First-principles data

r2SCAN meta-GGA run on Nb₂Ir₆AlSi₃ in I4mm (remark: doubtful) finished: energy of mixing from NbIr3Al2 and NbIr3Si2 in the P4/mmm structure = -19.68 meV/atom